Simulation summary

formula  symmetry  case  functional  remark  result  experimental value
rutile MgF2  P42/mnm  +1.6% uniaxial strain along [110]  PET-OMAD-S (machine-learned potential)  -  energy relative to the unstrained cell 1.572 meV/atom; uniaxial stress, positive in tension 2.795 GPa  -
HfZrO4  Pc, no. 7  ε_biax = -0.5% in the (010) plane  DFT-PBEsol  -  volume 11.5 Å³ per atom  -
Ga3AlN4  Cm  +1% biaxial strain in the (100) plane  DFT (LDA)  -  volume 11.1 Å³ per atom  -
CuAu-ordered InGaSb2  -  -  PET-OMAD-S+D3(BJ) (machine-learned potential)  -  shear modulus (Hill average) 23.21 GPa; Young's modulus (Hill average) 60.36 GPa; elastic constant C11 88.13 GPa; elastic constant C12 23.17 GPa; elastic constant C13 40.06 GPa; elastic constant C33 70.67 GPa  -
HfTiMo2CN3  P3m1  +3.6% uniaxial strain along [1-100]  revTPSS  -  density of states within about 0.2 eV of the Fermi level 0.621 states/eV per atom; energy relative to the unstrained cell 13.24 meV/atom; uniaxial stress, positive in tension 12.42 GPa  -
delta-GaSe  -  ε_biax = +2.4% in the (0001) plane  PBE+D3(BJ)  -  lattice constant a 3.862 Å; lattice constant c 31.38 Å; density 4.874 g/cm³; mean distance to the nearest neighbour 2.475 Å; shortest distance from Se to its first shell of neighbours 2.501 Å; longest distance from Se to its first shell of neighbours 2.502 Å  unstrained GaSe (hexagonal, P63/mmc): density 5.03 g/cm³; unstrained GaSe (δ, P63mc): a = 3.755, c = 31.99 Å (single crystal, X-ray diffraction)
SrPbHf2O6  I-42m, no. 121  -  DFT-PBEsol  doubtful  electron effective mass 0.45 electron masses  -
W2Mo2S3Se5  P3m1, no. 156  ε_biax = +1.5% in the (0001) plane  PBE+D3(BJ)  -  lattice constant a 3.277 Å; lattice constant c 24.83 Å; density 7.554 g/cm³; mean distance to the nearest neighbour 2.479 Å; shortest distance from Mo to its first shell of neighbours 2.420 Å; longest distance from Mo to its first shell of neighbours 2.535 Å  -
Au8S  F-43m, no. 216  -  DFT (LDA)  -  density of states within about 0.2 eV of the Fermi level 0.151 states/eV per atom  -
Zr3Si5C8  P-4, no. 81  ε_biax = +1.5% in the (100) plane  DFT-PBE  -  hole mass (harmonic mean over directions) 0.735 m_e  -
PbSi3C4  P3m1, no. 156  -0.75% uniaxial deformation along [11-20]  MACE-MPA-0 (machine-learned potential)  -  energy relative to the unstrained cell 0.627 meV/atom; uniaxial stress, positive in tension -2.158 GPa  -
NaLiNb2O6  R3, no. 146  ε_biax = +1.6% in the (11-20) plane  RPBE  doubtful  hole mass (harmonic mean over directions) 2.728 m_e  -